Simulation summary

[r2SCANh] PbBeZn2Se4 (P3m1): calculated smallest direct gap = 1.992 eV